Simulation summary

monoclinic Sr₂PbBaHF₇ (space group Pm, No. 6) by GGA-PBE (remark: doubtful: it includes the strain energy of another functional's geometry) → energy of mixing from Sr3BaHF7 and Pb3BaHF7 in the Amm2 structure -10.02 meV/atom